Computed values

- La2NiAs (Pnma, no. 62): DFT-LDA density of states within about 0.4 eV of the Fermi energy 0.792 states/eV per atom